First-principles data

Within r²SCAN with HSE06 band edges, the point defect Zn_i in orthorhombic MgZnO2 (#26) (remark: further charges may be stable) is found to have a unpaired electrons (charge +2) of 0.00, a unpaired electrons (charge +1) of 1 and a unpaired electrons (charge 0) of 0.00.